Computed values

* amorphous InGaZnO4 of low density (5.53 g/cm³), O atom (bonded to 1 Ga and 2 Zn; 3.23 Å from the defect) at interstitial H (charge -1; as H on metal; nearest metals Zn at 1.7 Å, Zn at 1.7 Å, Ga at 3.3 Å, Zn at 3.5 Å and In at 3.7 Å): LAK on r²SCAN geometries (remark: such values missed their lab check; a learned potential made the glass; usually not the lowest form at this charge) NQCC C_Q for ¹⁷O 5.25 MHz